{"formula": "CuO(101) slab", "sg": "#131", "case": "7.7 Å thick film", "xc": "PBEsol+D3(BJ)", "density of states within about 0.2 eV of the Fermi level [states/eV per atom]": 0.712}
{"formula": "Ti2PbBiO6", "sg": "#146", "case": "isolated sheet, layer count 1", "xc": "DFT (r2SCAN)", "density of states within about 0.2 eV of the Fermi level [states/eV per atom]": 0.710}
{"formula": "In(001) slab", "sg": "#220", "case": "9.0 Å thick film", "xc": "DFT (PBEsol)", "remark": "doubtful", "density of states within about 0.2 eV of the Fermi level [states/eV per atom]": 0.464}
{"formula": "rock-salt ZrN", "sg": "Fm-3m", "case": "(001) surface, 18.2 Å film", "xc": "revPBE", "density of states within about 0.2 eV of the Fermi level [states/eV per atom]": 0.315}
{"formula": "α′-Ag3In", "sg": "Pm-3m", "case": "(111) surface, 4.9 Å film", "xc": "r²SCAN+SOC", "remark": "doubtful", "density of states within about 0.2 eV of the Fermi level [states/eV per atom]": 0.297}
{"formula": "PdNiBi2(11-20) slab", "sg": "#164", "case": "8.4 Å thick film", "xc": "DFT (PBEsol)", "density of states within about 0.2 eV of the Fermi level [states/eV per atom]": 0.587}
{"formula": "rhombohedral Bi", "sg": "R-3m", "case": "(11-20) surface, 9.2 Å film", "xc": "WC", "remark": "doubtful", "density of states within about 0.2 eV of the Fermi level [states/eV per atom]": 0.253}
{"formula": "CaSb2(010) slab", "sg": "#11", "case": "4.3 Å thick film", "xc": "DFT (PBE)", "density of states within about 0.2 eV of the Fermi level [states/eV per atom]": 0.931}